DFT results

With G0W0+BSE, we obtain for LiGeNO (Pmmn) an index of refraction at 589 nm (excitons included) of 2.194.
Calculations on cubic GeMg2Se4 (Fd-3m) (under an applied pressure of 4.5 GPa) with PBE0 yield a calculated E_gap of 1.02 eV. Measurements on GeMg2Se4 (orthorhombic, Pnma) at ambient pressure find a band gap of 2.02 eV (single crystal).
Calculations on trigonal PdPt3S8 (P-3m1) with r2SCAN+D3(BJ) yield a V/N of 18.4 Å3/atom.
With r2SCAN, we obtain for monoclinic NbO4Sc (P2_1/c) a V/N of 11.9 Å3/atom.
With r2SCAN+D3(BJ), we obtain for tetragonal Au2Cl3Na (I4/mmm) a V/N of 22.9 Å3/atom.
Calculations on monoclinic Li2Se4SnTh (P2/m) (-2% equibiaxial strain in (001)) with r2SCAN yield an elastic strain energy of 4.910 meV per atom and a mean in-plane stress (negative in compression) of -1.611 GPa.
With r2SCAN+D3(BJ), we obtain for monoclinic CdFO2Sb (P2_1/m) (+0.5% equibiaxial strain in (100)) a V/N of 15.3 Å3/atom.
Calculations on rhombohedral Ge2N4Sn (R3m) with r2SCAN yield a lowest optical phonon frequency at Γ (imaginary shown as negative) of 128.5 1/cm and a 300 K lattice thermal conductivity (LTC) transverse to the c axis of 21.64 W/(m·K).